Computed values

Calculations on InY2C (R-3m, rhombohedral) with SG4 (remark: doubtful: the average over energy may be far from the value at the Fermi level itself, and can even change the other way) yield a N(E) within ~0.2 eV of E_F of 0.729 states/eV per atom. With HISS, we obtain for TiCu2Al (Fm-3m) (+1.6% biaxial strain in the (001) plane) a N(E) within ~0.2 eV of E_F of 0.326 states/eV per atom, an average Fermi velocity of 6.584 10⁵ m/s, a total energy per atom referenced to zero strain of 1.692 meV per atom and an average in-plane stress (tensile positive) of 1.687 GPa.